{"formula": "Cu", "sg": "Fm-3m, #225", "case": "adsorbed B* on the (100) facet, unreconstructed, with the step along [011], on the vicinal (9 -1 1) surface with terraces 11.4 Å wide, one B per 7.6 Å of step, with B at the step, bonded to 2 Cu of the step's foot and 2 Cu of the terrace", "xc": "RPBE on rescaled PBEsol geometries", "remark": "not checked against measurements", "E − E(most stable terrace site) [eV]": 0.03}